DFT results

zircon-type HfSiO₄, complex of P at the Si position and Y at the Hf position, charge +1, spin 1/2, about Cs symmetry, nucleus: Y with 8 O at 2.19 to 2.48 Å, part of the defect, 2.48 Å from the atom with the most spin by DD-PBE0 on HSE06 geometries (remark: the isotropic part lacks core polarization) -> isotropic ⁸⁹Y hyperfine coupling a 2.58 MHz, axial ⁸⁹Y hyperfine coupling b (A∥ = a + 2b) 0.04 MHz
bixbyite Y₂O₃, Ge at the Y position, charge 0, spin 1/2, on the Y site with 6 O at a mean 2.28 Å, about C3 symmetry, nucleus: Y with 6 O at 2.27 to 2.32 Å, 5.45 Å from the atom with the most spin, mean of 3 alike by r2SCAN on HSE06 geometries (remark: this charge is never the stable one; the isotropic part lacks core polarization) -> isotropic ⁸⁹Y hyperfine coupling a -1.06 MHz, axial ⁸⁹Y hyperfine coupling b (A∥ = a + 2b) -0.04 MHz